Calculated properties

formula  space group  functional  volume [Å³ per atom]
RuNi<sub>7</sub>Ge<sub>4</sub>  P-3m1, trigonal  r2SCAN+rVV10  11.7
Ta<sub>5</sub>Au  C2/m, monoclinic  DFT (PBEsol)  17.5
Cu3Al2InSe6  C2  HSE06+D3  22.3
Tl2CdSiS4  I-42m  DFT (r2SCAN)  24.8